First-principles data

rVV10 predicts that PtCl3I [C2/m] ((001) biaxial strain, ε = -2.4%) has a volume of 25.0 Å³ per atom.
r2SCAN meta-GGA gives TiTa2Si2 [P4/mbm] a volume of 15.3 Å³ per atom.
PBEsol+D3 gives CeAg2Ga [Fm-3m] a volume of 19.7 Å³ per atom.
DFT (PBEsol) gives AgCu2Pt [P-6m2] a volume of 13.8 Å³ per atom.